DFT results

Cu₈As (space group I4/mmm) / DFT-r2SCAN / shear elastic modulus 45.4 GPa / elastic modulus (E) 124 GPa / Poisson's ratio 0.36 / theoretical density 8.98 g/cc / K 150 GPa / universal anisotropy 1.4
ScInIrO₆ (space group P3̄1c) / DFT-r2SCAN / shear elastic modulus 71.5 GPa / elastic modulus (E) 188 GPa / Poisson's ratio 0.31 / theoretical density 6.97 g/cc / K 161 GPa / universal anisotropy 0.29